{"compound": "KGeTe3(001)", "space_group": "P-1, #2", "system": "slab thickness = 6.5 Å", "method": "DFT (LDA)", "remark": "doubtful: it includes the strain energy of another functional's geometry", "surface formation energy [J/m²]": 0.28}
{"compound": "famatinite-type In0.25Ga0.75N(100)", "system": "slab thickness = 11.6 Å", "method": "DFT (r2SCAN)", "surface formation energy [J/m²]": 2.35}
{"compound": "Ca2Hf3O8(100)", "space_group": "C2/m, #12", "system": "slab thickness = 5.2 Å", "method": "hybrid DFT (HSE06)", "remark": "doubtful: it includes the strain energy of another functional's geometry", "surface formation energy [J/m²]": 0.78}
{"compound": "CsHgBrI2", "space_group": "P21/m", "system": "(010) surface, 10.1 Å film", "method": "PET-OMAD-S (machine-learned potential)", "surface formation energy [J/m²]": 0.06}
{"compound": "TiCoAl2(11-20)", "space_group": "R-3m, #166", "system": "slab thickness = 8.3 Å", "method": "WC", "remark": "doubtful: it includes the strain energy of another functional's geometry", "surface formation energy [J/m²]": 1.70}
{"compound": "YRhAu2(100)", "space_group": "I4/mmm, #139", "system": "slab thickness = 4.0 Å", "method": "DFT (LDA)", "surface formation energy [J/m²]": 1.69}
{"compound": "V", "space_group": "Im-3m", "system": "(111) surface, 7.7 Å film", "method": "HSE12", "remark": "doubtful: it includes the strain energy of another functional's geometry", "surface formation energy [J/m²]": 2.83, "lab value": "V (bcc, Im-3m): mean surface energy 2.5 J/m²"}
{"compound": "NdRh2B2C(100)", "space_group": "I4/mmm, #139", "system": "slab thickness = 5.7 Å", "method": "vdW-DF2", "remark": "doubtful: it includes the strain energy of another functional's geometry", "surface formation energy [J/m²]": 1.41}
{"compound": "hexagonal GdPdAl(10-10)", "system": "slab thickness = 6.2 Å", "method": "DFT (r2SCAN)", "remark": "doubtful: it includes the strain energy of another functional's geometry", "surface formation energy [J/m²]": 1.37}
{"compound": "BeZnS2(010)", "space_group": "Pmc21, #26", "system": "slab thickness = 6.3 Å", "method": "DFT (LDA)", "remark": "doubtful: it includes the strain energy of another functional's geometry", "surface formation energy [J/m²]": 0.66}
{"compound": "InGa2As3", "space_group": "C2", "system": "(100) surface, 12.3 Å film", "method": "SevenNet-l3i5 (machine-learned potential)", "surface formation energy [J/m²]": 0.48}
{"compound": "Sc2RuBi", "space_group": "P4/mmm", "system": "(110) surface, 6.9 Å film", "method": "DFT (PBEsol)", "surface formation energy [J/m²]": 1.30}
{"compound": "Hf2S", "space_group": "P63/mmc", "system": "(11-20) surface, 6.7 Å film", "method": "DFT (PBEsol)", "surface formation energy [J/m²]": 2.02}
{"compound": "SrFeO2Cl(010)", "space_group": "C2/m, #12", "system": "slab thickness = 7.8 Å", "method": "DFT (PBEsol)", "remark": "not the ground state", "surface formation energy [J/m²]": 0.51}
{"compound": "Ag3PTe4(100)", "space_group": "Pmn21, #31", "system": "slab thickness = 13.0 Å", "method": "hybrid DFT (HSE06)", "surface formation energy [J/m²]": 0.19}
{"compound": "RhPtNi2(100)", "space_group": "I-4m2, #119", "system": "slab thickness = 7.3 Å", "method": "DFT (PBEsol)", "surface formation energy [J/m²]": 2.52}